Calculated properties

La3MnAlS7 [P63] by r2SCAN → abs(C<sub>Q</sub>) for Mn 4.20 MHz, highest Mn NQR frequency 1.26 MHz, V<sub>zz</sub> at the Al nucleus -0.47 ×10²¹ V/m², Al-site field-gradient asymmetry parameter 0.00, abs(C<sub>Q</sub>) for Al 1.66 MHz, highest Al NQR frequency 0.498 MHz
CsCuPuCl<sub>6</sub> [C2] by r²SCAN+U+rVV10 → E<sub>f</sub> -1.9 eV atom⁻¹
CuSb<sub>2</sub>F<sub>8</sub> [C2/m] by r²SCAN+rVV10 → m<sub>e</sub>* 17.00 m_0
LaRh2SbP [P4/nmm] by r2SCAN → abs(C<sub>Q</sub>) for Sb 8.26 MHz, highest Sb NQR frequency 2.48 MHz, V<sub>zz</sub> at the P nucleus -2.82 ×10²¹ V/m², P-site field-gradient asymmetry parameter 0.00